Computed values

Task: estimate the HSE06 on r2SCAN geometries result for a Zn atom (bonded to 4 O; 2.50 Å from the defect) at interstitial H (charge +1; as a hydroxyl; nearest metals Ga at 2.3 Å, Ga at 2.3 Å, Zn at 2.5 Å, In at 2.9 Å and In at 3.0 Å) in a-InGaZnO4 (low density, 5.53 g/cc) (remark: such values missed their lab check; a learned potential made the glass; includes a lasting rearrangement of the glass).
Answer: quadrupole coupling C_Q of ⁶⁷Zn 15.2 MHz